DFT results

transition state of the gas-phase silylation Ni(Me-amd)2 + Si2H6 → Ni(Me-amd)(SiH3) + SiH3N(C(CH3)(NCH3))(CH3), triplet path; Me-amd: N,N'-dimethylacetamidinate by ωB97X-D3(BJ) -> net spin population on the first reactant's atoms 1.66